{"formula": "ordered Mg0.125Zn0.875Se", "sg": "F-43m, cubic", "case": "Bi-for-Se substitution, ordered alloy, 16e Wyckoff site, 4-fold Zn coordination, average bond length 2.47 Å, defect-favouring growth limit, μ_Bi = 0 eV and μ_Se = -1.7 eV referenced to the pure elements", "xc": "r2SCAN with HSE06 band edges", "remark": "not checked against measurements", "energy of formation for net charge +2 with the electron chemical potential at the VBM [eV]": 0.47, "energy of formation for net charge +1 with the electron chemical potential at the VBM [eV]": 0.73, "energy of formation for net charge 0 with the electron chemical potential at the VBM [eV]": 1.53, "energy of formation for net charge -1 with the electron chemical potential at the VBM [eV]": 2.89, "formation energy for EF in the middle of the band gap [eV]": 1.53}
{"formula": "Al8SbAs7", "sg": "F-43m", "case": "K on Al's site, an ordered alloy, on the 16e site with 4 As neighbours at a mean 2.48 Å, in the growth that favours it most, with chemical potentials relative to the elements of -1.19 eV for K and -0.47 eV for Al", "xc": "r2SCAN with HSE06 band edges", "remark": "not converged with the cell's size; not checked against measurements", "energy of formation for net charge 0 with the electron chemical potential at the VBM [eV]": 4.32, "energy of formation for net charge -2 with the electron chemical potential at the VBM [eV]": 5.96}
{"formula": "β-Ga2O3", "sg": "C2/m", "case": "Bi on Ga's site, on the 4i site with 6 O neighbours at a mean 2.00 Å, with the pure elements as reservoirs", "xc": "HSE", "remark": "not checked against measurements", "energy of formation for net charge +2 with the electron chemical potential at the VBM [eV]": -0.14}
{"formula": "α-quartz GeO2", "sg": "P3121, trigonal", "case": "Cd-for-Ge substitution, chemical potentials referenced to the elemental phases", "xc": "HSE", "remark": "not converged with the cell's size; not checked against measurements", "energy of formation for net charge +4 with the electron chemical potential at the VBM [eV]": 0.97, "energy of formation for net charge +3 with the electron chemical potential at the VBM [eV]": 1.59}
{"formula": "luzonite Ga0.75Al0.25As", "case": "Si-for-Al substitution, ordered alloy, at the chemical-potential limit that minimizes the defect formation energy, μ_Si = -0.16 eV and μ_Al = -1.16 eV referenced to the elements", "xc": "r2SCAN with HSE06 band edges", "remark": "not checked against measurements", "energy of formation for net charge +1 with the electron chemical potential at the VBM [eV]": -0.51, "energy of formation for net charge -1 with the electron chemical potential at the VBM [eV]": 3.45, "formation energy for EF in the middle of the band gap [eV]": 0.33}
{"formula": "BiSbTe3", "sg": "P2/m", "case": "Co on Sb's site, an ordered alloy, in the growth that favours it most, with chemical potentials relative to the elements of -0.37 eV for Co and -0.14 eV for Sb", "xc": "r2SCAN+rVV10 with HSE06 band edges", "remark": "an unsure finite-size correction; not checked against measurements", "energy of formation for net charge 0 with the electron chemical potential at the VBM [eV]": 1.34, "energy of formation for net charge -1 with the electron chemical potential at the VBM [eV]": 1.37, "energy of formation for net charge -2 with the electron chemical potential at the VBM [eV]": 1.79, "formation energy for EF in the middle of the band gap [eV]": 1.07}
{"formula": "cubic SrTiO3", "sg": "Pm-3m, cubic", "case": "Rh-for-Sr substitution, optimal growth conditions for doping, Rh at 0 eV and Sr at -5.76 eV on a chemical-potential scale where the pure elements are 0", "xc": "r2SCAN with HSE06 band edges", "remark": "not checked against measurements", "energy of formation for net charge +3 with the electron chemical potential at the VBM [eV]": -2.18, "energy of formation for net charge +2 with the electron chemical potential at the VBM [eV]": -1.48, "energy of formation for net charge +1 with the electron chemical potential at the VBM [eV]": -0.51, "energy of formation for net charge 0 with the electron chemical potential at the VBM [eV]": 1.90, "energy of formation for net charge -1 with the electron chemical potential at the VBM [eV]": 4.37, "formation energy for EF in the middle of the band gap [eV]": 1.15}
{"formula": "ordered Ga0.125Al0.875N", "sg": "Cm, monoclinic", "case": "C-for-Al substitution, ordered alloy, 4b site with 4 N nearest neighbors at an average distance of 1.89 Å, chemical potentials set to those of the pure elements", "xc": "HSE", "remark": "not checked against measurements", "energy of formation for net charge -3 with the electron chemical potential at the VBM [eV]": 22.05}
{"formula": "hafnon (HfSiO4)", "case": "Pt-for-Si substitution, optimal growth conditions for doping, Pt at 0 eV and Si at -7.1 eV on a chemical-potential scale where the pure elements are 0", "xc": "r2SCAN with HSE06 band edges", "remark": "not checked against measurements", "energy of formation for net charge +2 with the electron chemical potential at the VBM [eV]": 1.57, "energy of formation for net charge +1 with the electron chemical potential at the VBM [eV]": 2.25, "energy of formation for net charge 0 with the electron chemical potential at the VBM [eV]": 4.03, "energy of formation for net charge -1 with the electron chemical potential at the VBM [eV]": 7.35, "energy of formation for net charge -2 with the electron chemical potential at the VBM [eV]": 11.55, "energy of formation for net charge -3 with the electron chemical potential at the VBM [eV]": 16.60}
{"formula": "ordered Ga0.75Al0.25P", "sg": "P-43m, cubic", "case": "Cr-for-Al substitution, ordered alloy, at the chemical-potential limit that minimizes the defect formation energy, μ_Cr = -0.19 eV and μ_Al = -0.53 eV referenced to the elements", "xc": "r2SCAN with HSE06 band edges", "remark": "not checked against measurements", "energy of formation for net charge +1 with the electron chemical potential at the VBM [eV]": 0.95, "energy of formation for net charge 0 with the electron chemical potential at the VBM [eV]": 1.57, "energy of formation for net charge -1 with the electron chemical potential at the VBM [eV]": 2.94, "energy of formation for net charge -2 with the electron chemical potential at the VBM [eV]": 4.93, "formation energy for EF in the middle of the band gap [eV]": 1.57}
{"formula": "MgZnO2", "sg": "Pmc21", "case": "Ta on Zn's site, an ordered alloy, in the growth that favours it most, with chemical potentials relative to the elements of -3.13 eV for Ta and 0 eV for Zn", "xc": "r2SCAN with HSE06 band edges", "remark": "the host itself is unstable; the chemical potentials are unsure; not checked against measurements", "energy of formation for net charge +1 with the electron chemical potential at the VBM [eV]": 0.49}
{"formula": "ZrO2", "sg": "P42/nmc", "case": "Ca on Zr's site, in the growth that favours it most, with chemical potentials relative to the elements of -5.7 eV for Ca and -8.96 eV for Zr", "xc": "r2SCAN with HSE06 band edges", "remark": "not checked against measurements", "energy of formation for net charge 0 with the electron chemical potential at the VBM [eV]": 2.68}
{"formula": "ordered In0.125Al0.875N", "sg": "Cm, monoclinic", "case": "Sr-for-Al substitution, ordered alloy, substitution at a 2a site surrounded by 4 nitrogen atoms on average 1.91 Å away, with strontium and aluminum chemical potentials of -2.06 and -3.06 eV referenced to the pure elements", "xc": "r2SCAN with HSE06 band edges + a polaron self-interaction correction", "remark": "not converged with the cell's size; not checked against measurements", "energy of formation for net charge 0 with the electron chemical potential at the VBM [eV]": 4.12}
{"formula": "ordered Ga0.25Al0.75P", "sg": "P-43m, cubic", "case": "Pt-for-Ga substitution, ordered alloy, at the chemical-potential limit that minimizes the defect formation energy, μ_Pt = -1.29 eV and μ_Ga = -0.5 eV referenced to the elements", "xc": "r2SCAN with HSE06 band edges", "remark": "an unsure finite-size correction; not checked against measurements", "energy of formation for net charge -3 with the electron chemical potential at the VBM [eV]": 8.69}
{"formula": "wurtzite BeO", "sg": "P63mc", "case": "interstitial Ar, in the growth that favours it most, with chemical potentials relative to the elements of 0 eV for Ar", "xc": "r2SCAN with HSE06 band edges", "remark": "a lower state may be missing; an unsure finite-size correction; not checked against measurements", "energy of formation for net charge +3 with the electron chemical potential at the VBM [eV]": 6.25, "energy of formation for net charge -4 with the electron chemical potential at the VBM [eV]": 47.81}
{"formula": "ceria (CeO2)", "case": "K interstitial defect, at the chemical-potential limit giving the lowest formation energy, Δμ(K) = -0.71 eV (elemental reference)", "xc": "r2SCAN with HSE06 band edges + a polaron self-interaction correction", "remark": "a lower state may be missing; not checked against measurements", "energy of formation for net charge 0 with the electron chemical potential at the VBM [eV]": 3.99}
{"formula": "Al7BN8", "sg": "Cm, monoclinic", "case": "Er-for-B substitution, ordered alloy, μ(Er) = 0 eV, μ(B) = 0 eV, with μ = 0 for each pure element", "xc": "r2SCAN with HSE06 band edges", "remark": "not converged with the cell's size; the guest's 4f shell is frozen; not checked against measurements", "energy of formation for net charge 0 with the electron chemical potential at the VBM [eV]": -2.31, "formation energy for EF in the middle of the band gap [eV]": -2.31}
{"formula": "wurtzite ZnO", "case": "Ru-for-Zn substitution, optimal growth conditions for doping, Ru at 0 eV and Zn at -1.49 eV on a chemical-potential scale where the pure elements are 0", "xc": "r2SCAN with HSE06 band edges", "remark": "an unsure finite-size correction; not checked against measurements", "energy of formation for net charge +3 with the electron chemical potential at the VBM [eV]": -1.59}
{"formula": "ordered Mg0.75Cd0.25Te", "sg": "P-43m, cubic", "case": "Na-for-Cd substitution, ordered alloy, chemical potentials referenced to the elemental phases", "xc": "HSE", "remark": "not converged with the cell's size; a lower state may be missing; not checked against measurements", "energy of formation for net charge 0 with the electron chemical potential at the VBM [eV]": 1.06}
{"formula": "ordered AlSb0.75As0.25", "sg": "P-43m, cubic", "case": "Si-for-As substitution, ordered alloy, at the chemical-potential limit that minimizes the defect formation energy, μ_Si = 0 eV and μ_As = -1.22 eV referenced to the elements", "xc": "r2SCAN+rVV10 with HSE06 band edges + a hydrogenic model with r2SCAN's band mass", "remark": "not checked against measurements", "energy of formation for net charge 0 with the electron chemical potential at the VBM [eV]": 1.05}
{"formula": "sphalerite-type CdTe", "case": "Pd-for-Cd substitution, optimal growth conditions for doping, Pd at -0.45 eV and Cd at -0.74 eV on a chemical-potential scale where the pure elements are 0", "xc": "r2SCAN+rVV10 with HSE06 band edges", "remark": "not checked against measurements", "energy of formation for net charge +1 with the electron chemical potential at the VBM [eV]": 1.37, "energy of formation for net charge 0 with the electron chemical potential at the VBM [eV]": 1.68, "energy of formation for net charge -1 with the electron chemical potential at the VBM [eV]": 2.56, "energy of formation for net charge -2 with the electron chemical potential at the VBM [eV]": 4.06, "formation energy for EF in the middle of the band gap [eV]": 1.68}
{"formula": "galena (PbS)", "sg": "Fm-3m, cubic", "case": "N interstitial defect, at the chemical-potential limit giving the lowest formation energy, Δμ(N) = -1.03 eV (elemental reference)", "xc": "r2SCAN+rVV10 with HSE06 band edges", "remark": "a lower state may be missing; not checked against measurements", "energy of formation for net charge 0 with the electron chemical potential at the VBM [eV]": 3.99, "energy of formation for net charge -1 with the electron chemical potential at the VBM [eV]": 4.03, "energy of formation for net charge -3 with the electron chemical potential at the VBM [eV]": 6.23, "formation energy for EF in the middle of the band gap [eV]": 3.62}
{"formula": "cubic La2O3", "case": "Cl interstitial defect, at the chemical-potential limit giving the lowest formation energy, Δμ(Cl) = -1.88 eV (elemental reference)", "xc": "r2SCAN with HSE06 band edges", "remark": "a lower state may be missing; not checked against measurements", "energy of formation for net charge +1 with the electron chemical potential at the VBM [eV]": 1.89, "energy of formation for net charge 0 with the electron chemical potential at the VBM [eV]": 3.20}
{"formula": "ordered In0.75Al0.25As", "sg": "P-43m, cubic", "case": "Rh-for-Al substitution, ordered alloy, at the chemical-potential limit that minimizes the defect formation energy, μ_Rh = -1.31 eV and μ_Al = -0.99 eV referenced to the elements", "xc": "r2SCAN+rVV10 with HSE06 band edges", "remark": "not checked against measurements", "energy of formation for net charge +2 with the electron chemical potential at the VBM [eV]": 1.98, "energy of formation for net charge +1 with the electron chemical potential at the VBM [eV]": 2.21, "energy of formation for net charge 0 with the electron chemical potential at the VBM [eV]": 2.74, "energy of formation for net charge -1 with the electron chemical potential at the VBM [eV]": 3.55, "energy of formation for net charge -2 with the electron chemical potential at the VBM [eV]": 4.99, "formation energy for EF in the middle of the band gap [eV]": 2.72}